Computed values

| Crystal | Case | Theory | Remark | Only thermodynamically stable charge state [e] |
|---|---|---|---|---|
| diamond cubic Si | gallium-hydrogen pair (Ga_Si–Hᵢ) | HSE06 | shallow levels aren't counted | 0 |